{"formula": "one chlorine atom introduced into the amorphous Ti35Al15N50 structure", "case": "lowest-energy site, averaged over cells", "xc": "r2SCAN meta-GGA", "remark": "a most stable site has a host atom moved to another place, and a lower one may have been missed; a learned potential made the glass", "first-neighbour distance of Cl [Å]": 2.39, "number of nearest neighbours of Cl": 5.7}
{"formula": "an extra Cl atom in amorphous Al60Ti40", "case": "mean over cells, at the highest saddle of the easiest endless path", "xc": "r2SCAN meta-GGA", "remark": "a learned potential made the glass", "first-neighbour distance of Cl [Å]": 2.26, "number of nearest neighbours of Cl": 4}